We ran r²SCAN on sphalerite-type cadmium(II) telluride (temperature: 300) and found that its highest principal lattice thermal conductivity (LTC) at room temperature from an r2SCAN phonon BTE calculation is 6.04 W m-1 K-1, its Tr(κL)/3 of the isotopically pure material at room temperature (BTE, r2SCAN functional) is 6.16 W m-1 K-1, its fractional four-phonon contribution to the inverse lifetime of heat-carrying phonons at room temperature from Boltzmann transport theory at the r2SCAN level is 30.6 %, its thermal-conductivity-weighted median phonon mean free path at room temperature from r2SCAN BTE calculations is 185.0 nm, its κL along a at room temperature (BTE, r2SCAN) is 6.04 W m-1 K-1 and its b-axis κl at room temperature obtained by solving the BTE with the r²SCAN functional is 6.04 W m-1 K-1. Experimentally, CdTe (F-43m) has a thermal conductivity of 0.06 W/(cm K) (298 K, approximate value).